DFT results

Task: estimate the DFT-HSE06 result for ordered Sr0.25Ca0.75SbN (Cm).
Answer: alloy formation enthalpy from the P21/m parent compounds CaSbN and SrSbN 10.09 meV per atom